[r2SCAN-D4/SMD//B3LYP-D4] breaking in water of the indium–oxygen bond of In(OH)2(H2O)-OIn(OH)2(H2O), a cluster mimicking In2O3, by NH2OH binding through its own oxygen, 3 additional explicit water molecules, 1 M etchant, alternative to the lowest pathway found, incoming group binds to the metal first (remark: this method missed its lab check; the metal has fewer neighbors than in many solids, so may react far more easily than its film; the metal may hold too few waters; ωB97M-V's barriers on metals are below measured ones; forms with a further bridge, which can be much lower, were left out): Gibbs energy barrier at 25 °C (largest rise from the reactants or any minimum reached first) = 42.9 kJ/mol
[ωB97M-V/C-PCM//B3LYP-D4] cleavage of the SiH2-Si back bond (the Si-Si bond) by aqueous HF2⁻ and NH4⁺ on an edge of a ten-atom Si cluster capped with H, representing a Si(100) face, explicit solvation by 3 extra waters, 1 molar etchant in preassociated form, associative channel (remark: this method missed its lab check; rough, as its top isn't a saddle; B3LYP-D4 and ωB97M-V disagree, so the saddle may be misplaced): Gibbs energy barrier at 25 °C (largest rise from the reactants or any minimum reached first) = 106.2 kJ/mol, log10 of the Eyring rate per bond in s⁻¹ (25 °C, 1 mol/L of preassociated etchant) = -5.8
[PBE0-D3(BJ)/SMD//B3LYP-D4] the aqueous cleavage of the Ge-O bond of Ge(GeH3)2(OH)-OGeH3 (a cluster model of germanium's native oxide) by water, 3 further explicit waters, in pure water, direct path with no adduct (remark: this method missed its lab check): Gibbs energy barrier at 25 °C (largest rise from the reactants or any minimum reached first) = 90.3 kJ/mol, log10 of the Eyring rate per bond in s⁻¹ (25 °C, in pure water) = -3.0
[ωB97M-V/SMD//B3LYP-D4] the aqueous cleavage of the Si-N bond of Si(NH2)(OH)2-N(SiH3)2 (a cluster model of silicon nitride) by HF with HCl, 3 further explicit waters, etchant at 1 mol/L, its parts already together, associative path (remark: this method missed its lab check; probably overstates the barrier, as another protonated group would leave first; ωB97M-V's Si-N barriers are far below those from measured etch rates): Gibbs energy barrier at 25 °C (largest rise from the reactants or any minimum reached first) = 23.2 kJ/mol, log10 of the Eyring rate per bond in s⁻¹ (25 °C, 1 mol/L of preassociated etchant) = 8.7